Simulation summary

Within r²SCAN, PuIr₆Si₄ [P6̄m2] is found to have a plasma energy ħω_p of 1.34 eV, a Fermi-surface rms average of vF of 1.51 ×10⁵ m/s, a resistivity–mean free path product (ρλ) of 45.3 ×10⁻¹⁶ Ω m², a minimum unscreened plasma frequency of 1.23 eV, a maximum plasma frequency of 1.54 eV and a ρλ product along the best axis of 35.9 ×10⁻¹⁶ Ω m².
YAuZn₂Al [Imm2] was studied in r²SCAN, where its absorptive part of the interband relative permittivity at 3 eV equals 11 and its absorptive part of the interband relative permittivity at 5 eV equals 6.5.
Na₄PaO₅ [I4/m] was studied in r²SCAN, where its site-resolved magnetic moment (Pa) equals 0.09 Bohr magnetons.
RbLaVS₄ [P1̄] was studied in r2SCAN+rVV10 shifted to the HSE06 gap, where its calculated blueshift of the absorption onset from the bandgap equals 0.09 eV, its energy at which direct absorption first reaches 10 per micrometre equals 1.97 eV, its direct-transition absorption coefficient α(589 nm) equals 21 per μm and its ideal solar cell efficiency for a 0.5 μm thick absorber with direct absorption only equals 23.4 %.
delta-AuSn [P63/mmc] was studied in r²SCAN, where its absorptive part of the interband relative permittivity at 3 eV equals 8.1 and its absorptive part of the interband relative permittivity at 5 eV equals 3.5.
Y₂Ir₂In₃ [C2/m] was studied in r²SCAN, where its plasma energy ħω_p equals 3.83 eV, its Fermi-surface rms average of vF equals 5.15 ×10⁵ m/s, its resistivity–mean free path product (ρλ) equals 19.0 ×10⁻¹⁶ Ω m², its minimum unscreened plasma frequency equals 3.33 eV, its maximum plasma frequency equals 4.09 eV and its ρλ product along the best axis equals 16.1 ×10⁻¹⁶ Ω m².
Ba₁₂SrCa₃Ru₈O₃₆ [P3̄m1] was studied in r²SCAN, where its effective mass of electrons equals 3.60 m0.
Within r²SCAN, ScRh₂Sn [I4/mmm] is found to have a Sn 5p PDOS per atom integrated over occupied states of 2.8 and a centre of gravity of the occupied Sn 5p states with respect to the Fermi energy of -4.07 eV.
Cu2MnBr4 [I-42m] was studied in r2SCAN+U+rVV10, where its effective mass of electrons equals 0.27 m0.
LaMgIn2 [Fm-3m] was studied in r²SCAN, where its ⟨q_Bader⟩(La) equals 1.21 e, its ⟨q_Bader⟩(Mg) equals 1.38 e and its ⟨q_Bader⟩(In) equals -1.30 e.
In₃Ga₄Ge₂ [P6̄2m] was studied in r²SCAN, where its mean Bader atomic volume of indium equals 22.8 Å3, its mean Bader atomic volume of gallium equals 19.3 Å3 and its mean Bader atomic volume of germanium equals 22.8 Å3.
Within r²SCAN, La₅Si₃C [P6₃/mcm] is found to have a nearest-neighbour La–C distance of 2.64 Å and a nearest-neighbour La–Si distance of 3.21 Å.
Within r²SCAN, EuPdAt4O12 [C2] is found to have a density of states at the Fermi level with spin-orbit coupling of 0.35 per eV per atom.
Within r2SCAN+rVV10 shifted to the HSE06 gap, C₁₄H₁₄O₄ [P1̄] is found to have a principal refractive index at 589 nm (axis inclined 31° to c) of 1.60, a refractive index at 589 nm for light polarized at 57° to b of 1.89 and a refractive index at 589 nm for light polarized at 34° to b of 2.07.
Within r²SCAN, Ir2SnGe [Pmmn] is found to have a bulk modulus B of 185 GPa.
YAg(SO₄)₂ [P2₁/m] was studied in r²SCAN, where its electron density-of-states effective mass equals 0.64 m0, its CB effective density of states at 300 K equals 1.3e+19 per cm³, its energy distance from the lowest conduction band to the next equals 1.05 eV, its mh* equals 2.2 m0, its density-of-states mass md* for holes equals 6.2 m0 and its valence-band effective DOS at 300 K equals 3.9e+20 per cm³.
Ba7SrAu3 [P3m1] was studied in r2SCAN+rVV10, where its formation energy from the elements equals -0.42 eV/atom.
Within HSE06, BaFe2Nb4O14 [P-1] is found to have a calculated Eg of 4.00 eV.
Within r²SCAN, Sc2Mg2InGa [P-6m2] is found to have a cell volume per atom of 20.9 Å³ per atom.
ZrNbIr₆ [P4/mmm] was studied in r²SCAN, where its mean Bader atomic volume of zirconium equals 10.9 Å3, its mean Bader atomic volume of niobium equals 11.0 Å3 and its mean Bader atomic volume of iridium equals 16.5 Å3.
Within r²SCAN, LaCo₂Zn [R3̄m] is found to have a La 5d PDOS per atom integrated over occupied states of 2.4, a centre of gravity of the occupied La 5d states with respect to the Fermi energy of -2.19 eV, a La 4f PDOS per atom integrated over occupied states of 0.2, a centre of gravity of the occupied La 4f states with respect to the Fermi energy of -1.80 eV, a Co 3d PDOS per atom integrated over occupied states of 7.8 and a centre of gravity of the occupied Co 3d states with respect to the Fermi energy of -2.49 eV.
Within r²SCAN, Ti₃VRu₂ [P4/mmm] is found to have a ħω_p (intraband, unscreened) of 3.36 eV, a smallest principal Drude plasma energy ħω_p of 3.04 eV, a lowest plasmon excitation energy of 10.16 eV, a solar absorptance at zero transmittance of 44 %, a T_vis of a 10 nm film of 13 % and a width of the photon-energy range with hyperbolic dispersion of 0.00 eV.
Within r²SCAN, Ca₅Ga₄Al [P4/mmm] is found to have a mean Bader atomic volume of calcium of 14.8 Å3, a mean Bader atomic volume of gallium of 33.9 Å3 and a mean Bader atomic volume of aluminum of 35.4 Å3.
Within r2SCAN+rVV10, RbLiPtBr₆ [P312] is found to have a hole effective mass mh* in the (001) plane of 5.9 m0 and a c-axis hole mass mh,c of 4.4 m0.